PdSrH4 in No. 71; PBEsol; formation energy -0.43 eV/atom
PdBi2 in No. 139; PBEsol; formation energy -0.23 eV/atom
Fe2V in No. 71; LDA (remark: doubtful: it includes the strain energy of another functional's geometry); formation energy -0.07 eV/atom
AlNiAgHf in No. 186; AM05; formation energy -0.35 eV/atom
NiAlGe in F-43m; PET-OMat-S (machine-learned potential); formation energy -0.40 eV/atom
scandium oxybromide in No. 12; HSE06+D3(BJ); formation energy -3.10 eV/atom
Ag2PdY3 in No. 164; r2SCAN; formation energy -0.52 eV/atom
divanadium carbide in No. 162; WC (remark: doubtful: it includes the strain energy of another functional's geometry); formation energy -0.55 eV/atom [observed: V2C (phase not stated): formation enthalpy -35.4 kcal/mol (298 K)]
In6P3AsSb2 in P3m1; PET-OMat-S (machine-learned potential); formation energy -0.15 eV/atom
TiZrGeSi3 in No. 5; r2SCAN-L (remark: doubtful: it includes the strain energy of another functional's geometry); formation energy -0.38 eV/atom
K3MgCuBiO6 in C2; rev-vdW-DF2 (remark: doubtful: it includes the strain energy of another functional's geometry); formation energy -1.54 eV/atom
Ag2CuC3N3Se3 in No. 8; LDA; formation energy 0.36 eV/atom